[r2SCAN+D3(BJ)] trigonal Ca2PbI6 in P-31m, neutral Vac_Ca defect, supercell size: 27 atoms (remark: doubtful): net spin magnetization integrated over the cell = 0.250 Bohr magnetons, largest on-site spin moment = 0.040 Bohr magnetons
[DFT-r2SCAN] monoclinic MgB7 in C2/m, O_B defect (site 1 of 5), substitution level 1/56: net spin magnetization integrated over the cell = 1 Bohr magnetons, largest on-site spin moment = 0.105 Bohr magnetons
[DFT (LDA)] 2H-WS2 in P6_3/mmc, Rh_W defect, substitution level 1/8 (remark: doubtful: the moment doesn't fit the electron count, so bands are partly filled on this k-mesh): net spin magnetization integrated over the cell = 0.734 Bohr magnetons, largest on-site spin moment = 0.210 Bohr magnetons
[PBEsol+SOC] chalcopyrite ZnSnP2 in I-42d, Co_Zn defect, with 25% cobalt (remark: doubtful: the moment doesn't fit the electron count, so bands are partly filled on this k-mesh): net spin magnetization integrated over the cell = 2.426 Bohr magnetons, largest on-site spin moment = 1.666 Bohr magnetons, largest orbital moment magnitude on any atom = 0.127 Bohr magnetons